Computed values

amorphous Al2O3 between Mo(110) electrodes with 6.2 more O per nm², O atom (bonded to 3 Al at 1.76 to 2.03 Å; 2.7 Å from the defect's centre; 5.3 Å into the amorphous Al2O3 from the electrode's outer plane) at interstitial O (3.5 Å into the amorphous Al2O3 from the electrode's outer plane) in a stack / PBEsol ΔSCF on r2SCAN geometries (remark: atoms' shifts narrowly missed their lab check; one small model of the interface; the stack has a lower, rebuilt form; includes a wider rearrangement of the stack; the shift's zero is unsure by a few tenths of an eV) / core-level O 1s binding-energy shift (relative to the mean line 3 to 5.5 Å from the metal in the amorphous Al2O3 without the defect) -0.28 eV / initial-state part of the O 1s shift (relative to the mean line 3 to 5.5 Å from the metal in the amorphous Al2O3 without the defect) -0.49 eV / final-state (screening) part of the O 1s shift (relative to the mean line 3 to 5.5 Å from the metal in the amorphous Al2O3 without the defect) 0.21 eV
brookite (TiO2)_8 containing 2 substitutional Ce at Ti positions, one special quasirandom structure, stress-free / DFT-PBEsol (remark: the same calculation in r2SCAN+rVV10 missed its lab check; the rutile cell is partly reconstructed; these methods wrongly put other TiO2 phases below rutile; the brookite cell's phonons weren't tested) / energy relative to the rutile phase -51.5 meV per formula unit
removal of NH2 from gaseous Sb(NH2)3 to leave Sb(NH2)2 / CCSD(T)//ωB97X-D3(BJ) (remark: not checked against measurements) / bond dissociation energy at 0 K 2.96 eV
exchange reaction NbF5(g) + AlCl3(g) → NbClF4(g) + AlCl2F(g) / CCSD(T)//ωB97X-D3(BJ) (remark: not checked against measurements) / reaction enthalpy at 298 K 0.2 kJ/mol
In-Ga-Zn oxide (amorphous, 1:3:2 metal atomic ratio), Zn atom (with a share of the trapped electrons; neighbours O at 1.92, 1.92 and 1.98 Å; nearest metal Ga at 2.51 Å; 4.36 Å from the defect) at an O vacancy holding one H (charge -1; as H on metal; the missing O was bonded to 2 In, 1 Ga and 1 Zn; nearest metals In at 2.0 Å, In at 2.2 Å, Ga at 2.2 Å, Zn at 2.3 Å and Ga at 3.5 Å) / DFT-r2SCAN (remark: a learned potential made the glass; metals trap two of the electrons, and in HSE06 such forms are almost never as stable as charge +1) / gain of s electrons in the atom's sphere (relative to the same atom without the defect) 0.07
TiN (space group Fm-3m), under equibiaxial tensile strain in the (110) plane, relaxed along the normal / DFT-r2SCAN (remark: run without spin, though a magnetic state lies lower at the highest stress; past the first instability in r2SCAN) / strain normal to the plane (at 10% biaxial strain) -4.5 % / strain normal to the plane (at 12% biaxial strain) -5.0 % / strain normal to the plane (at 14% biaxial strain) -5.6 % / strain normal to the plane (at 16% biaxial strain) -6.1 % / strain normal to the plane (at 18% biaxial strain) -6.6 % / strain normal to the plane (at 20% biaxial strain) -7.2 %
amorphous InGaZnO4 (cooled at 270 K/ps), O atom (of a hydroxyl; neighbours Ga at 1.96 Å (which has 5 O), Ga at 1.99 Å (5 O); H at 0.982 Å; 0.98 Å from the defect) at interstitial H (charge -1; as a hydroxyl; nearest metals Ga at 2.6 Å, Zn at 2.6 Å, Ga at 2.7 Å, Zn at 2.7 Å and In at 3.0 Å) / DFT-r2SCAN (remark: not checked against measurements; a learned potential made the glass; it may ionize in a larger cell; metals trap two of the electrons, and in HSE06 such forms are almost never as stable as charge +1; includes a lasting rearrangement of the glass; without the cell's charged background, about 0.2 eV higher per unit of positive charge; with the core hole its sign may differ) / initial-state O 1s binding-energy shift (relative to its element's mean in the defect-free film) 0.40 eV / initial-state O 1s binding-energy shift (relative to the same atom without the defect) 0.44 eV
the reaction Ru(C2H5)Cl(CO)3* + H* → RuCl(CO)3* + C2H6* on Ru(0001) / harmonic transition-state theory on RPBE//rev-vdW-DF2 / log10 of the backward rate constant in s⁻¹ (300 °C, per site at unit coverages) -2.1
alpha-quartz SiO2 (space group P3_221), iridium replacing silicon (Ir_Si), charge +1, atom: Si with 4 O at 1.59 to 1.69 Å, 3.2 Å from the defect / PBEsol ΔSCF on r2SCAN geometries (remark: such values missed their lab check; the frozen core may make Si's shifts 10 to 20% too large) / core-level Si 2p binding-energy shift (relative to the perfect crystal) 0.98 eV
amorphous indium gallium oxide with an atomic In:Ga ratio of 2:1, O atom (bonded to 3 In and 1 Ga; 3.87 Å from the defect) at an O vacancy (charge 0; the missing O was bonded to 4 In; nearest metals In at 1.9 Å, In at 2.1 Å, In at 2.2 Å, In at 2.6 Å and In at 3.6 Å) / HSE06 on r2SCAN geometries (remark: such values missed their lab check; a learned potential made the glass; it may ionize in a larger cell) / quadrupole coupling C_Q of ¹⁷O -2.08 MHz
hydroxylated HfO2(-111) in the monoclinic phase, with terminal OH at 2.3 per nm², bridging OH at 2.3 per nm² and H2O at 2.3 per nm², etch step *Hf + *OH + HBr(g) → *Hf-Br + H2O(g) (HBr turning OH into H2O), surface unit cell of 1.31 nm² / HSE06-D3(BJ)//r2SCAN+rVV10 (remark: not checked against measurements; no saddle was found) / overall barrier (largest rise from any state to a later one, desorption included) 1.07 eV
loss of neutral NiPr2 from SnH3(NiPr2)⁻ to form SnH3⁻ in the gas phase / ωB97M-V//ωB97X-D3(BJ) (remark: not checked against measurements; the ion is at best metastable) / dissociation energy at 0 K 0.35 eV